Computed values

PBEsol+DMFT run on monoclinic CoFe3Mn2 (C2/m, no. 12), -1.6% biaxial strain in the (001) plane finished: maximum dynamically screened moment of a d shell in the paramagnetic state = 0.797 μB, maximum equal-time d-shell moment = 2.203 μB, effective mass enhancement = 1.890
PBEsol+DMFT run on tetragonal AgFeZn2 (P4/mmm, no. 123) finished: maximum dynamically screened moment of a d shell in the paramagnetic state = 1.759 μB, maximum equal-time d-shell moment = 2.227 μB
PBEsol+DMFT run on cubic GaMn3 (Fm-3m, no. 225) finished: maximum dynamically screened moment of a d shell in the paramagnetic state = 2.232 μB, maximum equal-time d-shell moment = 2.769 μB
PBEsol+DMFT run on orthorhombic HfNi4V (Pmmn, no. 59), on the lattice of VMoNi4 finished: maximum dynamically screened moment of a d shell in the paramagnetic state = 0.413 μB, maximum equal-time d-shell moment = 1.929 μB, effective mass enhancement = 1.379
PBEsol+DMFT run on HfVCoSi2 (I-4m2) finished: maximum dynamically screened moment of a d shell in the paramagnetic state = 1.604 μB, maximum equal-time d-shell moment = 2.431 μB, effective mass enhancement = 2.031
PBEsol+DMFT run on trigonal N3TiVZr (P3m1, no. 156), -3% biaxial strain in the (11-20) plane finished: maximum dynamically screened moment of a d shell in the paramagnetic state = 1.117 μB, maximum equal-time d-shell moment = 2.036 μB, effective mass enhancement = 2.213
PBEsol+DMFT run on rhombohedral Fe17La2 (R-3m, no. 166), -2% biaxial strain in the (0001) plane finished: maximum dynamically screened moment of a d shell in the paramagnetic state = 1.299 μB, maximum equal-time d-shell moment = 2.179 μB, effective mass enhancement = 2.731
PBEsol+DMFT run on orthorhombic FeLa2RuSi4 (Amm2, no. 38) finished: maximum dynamically screened moment of a d shell in the paramagnetic state = 0.402 μB, maximum equal-time d-shell moment = 1.757 μB, effective mass enhancement = 1.238
PBEsol+DMFT run on LN-type zinc metatitanate, +1.5% shear strain between [0001] and [1-100] finished: maximum dynamically screened moment of a d shell in the paramagnetic state = 0.014 μB, maximum equal-time d-shell moment = 1.169 μB
PBEsol+DMFT run on trigonal C6CrNb2Ta3 (P3m1, no. 156), -4.5% uniaxial strain along [1-100] finished: maximum dynamically screened moment of a d shell in the paramagnetic state = 1.172 μB, maximum equal-time d-shell moment = 2.166 μB, effective mass enhancement = 2.059
PBEsol+DMFT run on MnCo3 (P63/mmc) finished: maximum dynamically screened moment of a d shell in the paramagnetic state = 2.714 μB, maximum equal-time d-shell moment = 3.173 μB
PBEsol+DMFT run on orthorhombic N3Sr3V (Cmcm, no. 63) finished: maximum dynamically screened moment of a d shell in the paramagnetic state = 0.000 μB, maximum equal-time d-shell moment = 1.530 μB